YSc3B8 (P6/mmm)
functional: vdW-DF-C09
remark: doubtful: it includes the strain energy of another functional's geometry
formation energy referenced to the P6/mmm phases of ScB₂ and YB₂: 24.30 meV per atom

(112̄0) NiCu₂Al surface (P3m1, trigonal), 6.7-Å-thick slab
functional: DFT (PBE)
DOS within ~0.2 eV of E_F: 0.626 states/eV per atom

Pb2SSe (P4/mmm), (110) surface, 9.0 Å film
functional: DFT (r2SCAN)
conduction band minimum below the vacuum level: 3.50 eV

NaBi₃ (P6₃/mmc, hexagonal)
functional: AM05
DOS within ~0.2 eV of E_F: 0.482 states/eV per atom

AuGaAl (I4̄m2, tetragonal), biaxially strained by +4.5% in the (001) plane
functional: SCAN
DOS within ~0.4 eV of E_F: 0.288 states/eV per atom

(010) In₆P₃Sb₂As surface (Cm, monoclinic), 6.5-Å-thick slab
functional: PW91
E_vac − E_VBM: 4.93 eV

ordered Hf₀.₅Zr₀.₅S₁.₅Se₀.₅ (Pm, monoclinic), 2D slab, thickness 1 layer
functional: PBE+D3(BJ)
ΔE_f: -1.49 eV/atom

ZrPtGe2 (Pmn21), (010) surface, 12.4 Å film
functional: DFT (PBEsol)
surface formation energy: 1.31 J/m^2

ScInAl₂O₆ (R3, rhombohedral)
functional: LAK
volume per atom: 10.2 Å³ per atom

ordered Sc₀.₅In₀.₂₅Al₀.₂₅N (Pmm2, orthorhombic), neutral indium monovacancy (V_{In}), vs. pure elements, 32 atoms/cell
functional: DFT (PBEsol)
remark: doubtful
ΔE_f: 4.62 eV

ordered AlTe₀.₂₅Se₀.₂₅S₀.₅, 2D slab
functional: MS2
remark: doubtful
E_vac − E_VBM: 5.67 eV

CdSnO3 (R32), N substituting for O (4-fold site), 16.7% N
functional: DFT (PBEsol)
total magnetization of the cell: 1 μ_B
maximum local spin moment: 0.442 μ_B

SrPt₂ (Fd3̄m, cubic)
functional: DFT (r2SCAN)
a-axis length: 7.827 angstrom
observed: a = 7.777 Å (C15 Cu2Mg type)

Hf3ZrO8 (P-4m2), neutral Hf vacancy (site 1 of 2), 48-atom cell, from the pure elements
functional: DFT (PBE)
ΔE_f: 16.10 eV

(010) ordered Hf₀.₅Zr₀.₅O₂ surface (P2₁/c, monoclinic), 9.7-Å-thick slab
functional: DFT-LDA
E_vac − E_VBM: 7.76 eV

TaGa₂Al, slab model of the (100) surface, ca. 8 Å thick, outermost aluminum exchanged for thallium
functional: DFT (PBEsol)
average nearest-neighbor distance: 2.721 angstrom
geometric thickness (center to center of the outermost atoms): 6.650 angstrom
d_NN between a substituted site and the rest of the film: 2.967 angstrom